At the r2SCAN meta-GGA level, Mn<sub>5</sub>Sn (P-62m, #189) shows a largest atomic moment of 3.81 μB, a magnetisation of 0.00 T, a size of the spin polarisation at Fermi level of 0.00 % and a lead of parallel spins over the best other order of -82 meV per magnetic atom. At the r2SCAN meta-GGA level, HfFe<sub>2</sub> (I4/mmm, #139) shows a largest atomic moment of 2.66 μB, a magnetisation of 0.00 T, a size of the spin polarisation at Fermi level of 0.00 % and a lead of parallel spins over the best other order of -9.5 meV per magnetic atom. In the lab, HfFe2 (MgCu2 type, Fd-3m) shows a saturation moment per atom of 0.973 μB. According to r2SCAN+U, MnThO3 (Pnma) has a largest atomic moment of 4.16 μB, a magnetisation of 0.00 T and a lead of parallel spins over the best other order of -52 meV per magnetic atom. At the r2SCAN meta-GGA level, CuRuO<sub>3</sub> (P-1, #2) shows a largest atomic moment of 0.64 μB, a magnetisation of 0.00 T, a size of the spin polarisation at Fermi level of 0.00 % and a lead of parallel spins over the best other order of -41 meV per magnetic atom.